Simulation summary

Within PBEsol+D3(BJ), Cd3SbBr2Cl (Pm) (remark: doubtful: it includes the strain energy of another functional's geometry) is found to have a mixing energy relative to Cd3SbBr3 and Cd3SbCl3 in the Pm structure of 3.803 meV/atom.